First-principles data

Crystal  Symmetry  measured  Functional  Formation energy per atom [eV/atom]
Sc4Zr2Tc3Al3  P-3m1  -  DFT-r2SCAN  -0.43
PbGa₄S₄  Pa3̄  -  HSEsol  -0.63
ordered Hg₀.₅Zn₀.₅Se  P3₂21  -  HSE06+D3  -0.47
TeOBr₂  Imm2  -  HSE06+D3  -0.42
Ir₃Ge₂Te  P2₁/c  -  DFT (LDA)  -0.22
BaC₂  C2/m  BaC2 (I4/mmm): formation enthalpy = -17.7 kcal/mol, or -0.256 eV/atom (298 K)  r2SCAN+rVV10  -0.08
Mg2Ga  Pnnm  Mg2Ga (P-62c): formation enthalpy = -27.2 kJ/mol (derived from measured fusion and liquid mixing enthalpies, fusion and mixing calorimetry)  DFT-r2SCAN  -0.07
Gd4W4SiO20  I41/a  -  DFT-r2SCAN  -2.97